Task: estimate the DD-r2SCAN result for a tin-for-gallium substitution complexed with a gallium vacancy in wurtzite gallium nitride (overall spin moment 3 μB when the defect charge is +1, 2 μB when it is 0) (remark: the spin is unsure; from an extrapolated curve; such barriers missed their lab check, and real ones can be far lower).
Answer: classical electron trapping barrier from configuration-coordinate potential energy curves, defect charge +1 before capture 1.64 eV and classical hole capture barrier at charge 0 from the configuration coordinate diagram 0.14 eV

Q: What does HSE give for a mercury-for-hafnium substitution in monoclinic hafnia in P2_1/c (overall spin moment 1 μB when the defect charge is -1, 0 μB when it is -2) (remark: the host also self-traps holes; such barriers missed their lab check, and real ones can be far lower)?
A: The classical hole capture barrier at charge -2 from the configuration coordinate diagram is 0.22 eV and the Marcus-theory energy barrier to hole capture, initial charge -2 is 0.08 eV.

Q: What does r²SCAN give for Si on N's site in beta-Si3N4 in P63/m (on the N site with 3 Si neighbours at a mean 1.73 Å, net spin 1 μB at charge 0 and 0 μB at charge -1, in a metastable form at charge -1) (remark: one charge is never the lowest (negative U); such barriers missed their lab check, and real ones can be far lower)?
A: The classical electron trapping barrier from configuration-coordinate potential energy curves, defect charge 0 before capture is 0.18 eV and the ΔEb for e⁻ capture (Marcus), initial charge state 0 is 0.17 eV.

Task: estimate the HSE result for As on Si's site next to a vacancy of C in 4H-SiC in P63mc (on the hexagonal site of C and the hexagonal site of Si, net spin 0 μB at charge +1 and 1 μB at charge 0) (remark: the carrier changes its orbital on the way; from an extrapolated curve; such barriers missed their lab check, and real ones can be far lower).
Answer: classical electron trapping barrier from configuration-coordinate potential energy curves, defect charge +1 before capture 0.11 eV

Task: estimate the r²SCAN result for a substitutional selenium dopant complexed with a substitutional selenium dopant in c-silicon (overall spin moment 1 μB when the defect charge is +1, 0 μB when it is 0) (remark: depends on the cell's size; from an extrapolated curve; such barriers missed their lab check, and real ones can be far lower).
Answer: classical electron trapping barrier from configuration-coordinate potential energy curves, defect charge +1 before capture 0.33 eV

Q: What does HISS give for a phosphorus-for-silicon substitution in alpha-quartz silica in P3_221 (M_tot = 1 μ_B at q = 0, M_tot = 0 μ_B at q = -1, metastable state at q = 0) (remark: one charge is never the lowest (negative U); one vibration describes it poorly; such barriers missed their lab check, and real ones can be far lower)?
A: The classical electron trapping barrier from configuration-coordinate potential energy curves, defect charge 0 before capture is 0.01 eV, the ΔEb for e⁻ capture (Marcus), initial charge state 0 is 0.01 eV and the Marcus-theory energy barrier to hole capture, initial charge -1 is 0.69 eV.